First-principles data

[rVV10] Pd2SeTeS2 [P1, No. 1] (remark: doubtful: the cell and its end members may not have kept one structure): energy of mixing from Pd2SeS3 and Pd2SeTe3 in the P21 structure = 30.02 meV/atom